Calculated properties

compound  symmetry  method  V/N [A^3/atom]
MnPt3O6  Cmmm  r2SCAN+U  11.4
Li2RuO3  C2/c  r²SCAN  8.7